Crystal & Symmetry & Case & Theory & Lattice thermal conductivity [W/mK] & Isotope-pure lattice thermal conductivity (LTC) [W/mK] & Lattice thermal conductivity κL for 100 nm grains [W/mK] & Thermal diffusivity α (lattice only) [mm²/s] & Constant-volume heat capacity [MJ/(m³ K)] & Anharmonic phonon linewidth as a percentage of phonon frequency (weighted by heat capacity) \\
\hline
cubic Cu3Y3Sb4 & I-43d & 600 K & r2SCAN meta-GGA & 1.3 & 1.3 & 1.1 & 0.69 & 1.87 & 2.4 \\
cubic SnTiBa2O6 & Fm-3m & 600 K & r2SCAN meta-GGA & 4.1 & 4.1 & 3.3 & 1.4 & 2.92 & 5.0 \\